When ZnBa<sub>2</sub>SeO<sub>6</sub> (Fm-3m) (under uniaxial strain of +1.2% in the [001] direction) is calculated with DFT-r2SCAN (remark: doubtful: the gap is so narrow that the bands may be crossed or inverted), the computed lowest direct band-gap energy E<sub>dir</sub> is 0.040 eV.

When Mg<sub>2</sub>CaSrLi<sub>2</sub>Si<sub>2</sub>N<sub>6</sub> (C2) is calculated with DFT (LDA), the computed lowest direct band-gap energy E<sub>dir</sub> is 3.167 eV.

When Al<sub>2</sub>CuAgS<sub>4</sub> (I-42m) (+1% isotropic strain within the (001) plane) is calculated with DFT-HSE06, the computed lowest direct band-gap energy E<sub>dir</sub> is 2.557 eV, the m<sub>h</sub>* (harmonic average over directions) is 0.648 mₑ, the strain energy per atom is 1.031 meV atom⁻¹ and the mean in-plane stress σ<sub>∥</sub> (positive = tensile) is 0.910 GPa.

When Cd3Sn2Se3TeS (Cm) is calculated with DFT-HSE06, the computed lowest direct band-gap energy E<sub>dir</sub> is 1.836 eV.

When TaScN<sub>2</sub>O (P4mm) (under an applied pressure of 10 GPa) is calculated with HLE17, the computed lowest direct band-gap energy E<sub>dir</sub> is 1.541 eV.

When NaBiSTe (R3m) is calculated with ωB97X, the computed lowest direct band-gap energy E<sub>dir</sub> is 6.501 eV.

We ran DFT-r2SCAN on AsNi<sub>2</sub>GaO<sub>6</sub> (R3) (lattice fixed to that of SbNi<sub>2</sub>GaO<sub>6</sub>) and found that its computed lowest direct band-gap energy E<sub>dir</sub> is 0.984 eV.

When Ba2CdN2 (I4/mmm) is calculated with DFT-r2SCAN, the computed lowest direct band-gap energy E<sub>dir</sub> is 0.664 eV.

We ran DFT-HSE06 on Rb<sub>2</sub>SiAsP (Ima2) (lattice fixed to that of K<sub>2</sub>SiAsP) and found that its computed lowest direct band-gap energy E<sub>dir</sub> is 2.475 eV and its m<sub>h</sub>* (harmonic average over directions) is 0.733 mₑ.

We ran DD-PBE0 on BiCa<sub>2</sub>CsO<sub>5</sub> (Immm) and found that its computed lowest direct band-gap energy E<sub>dir</sub> is 3.760 eV.

We ran DSH on Sc<sub>4</sub>SrPbO<sub>8</sub> (P-31m) and found that its computed lowest direct band-gap energy E<sub>dir</sub> is 5.559 eV.

We ran DSH on C<sub>22</sub>H<sub>12</sub>N<sub>2</sub>O<sub>2</sub>S (P-1) (under an applied pressure of 3 GPa) and found that its computed lowest direct band-gap energy E<sub>dir</sub> is 1.726 eV.